{"compound": "4H-silicon carbide", "system": "arsenic on the silicon site adjacent to nitrogen in an interstitial position, 4H polytype, charge +1, spin 1/2, on the quasi-cubic site of Si, about C1 symmetry, nucleus: C with 4 Si at 1.85 to 1.90 Å, 2.76 Å from the atom with the most spin", "method": "HSE06", "¹³C Fermi contact term a [MHz]": 16.5, "axial component b of the carbon-13 hyperfine tensor (A∥ = a + 2b) [MHz]": 2.62, "Voronoi spin population of the atom [electrons]": 0.024, "spin-up minus spin-down s occupation in the atom's PAW sphere [electrons]": 0.003, "net p-electron spin within the atom's projector augmented-wave sphere [electrons]": 0.011}